First-principles data

crystal, symmetry, system, functional, remark, surface energy [J/m²]
BaMn2As2, I4/mmm, "(101) surface, 3.7 Å film", PET-OMat-S (machine-learned potential), not the ground state, 0.86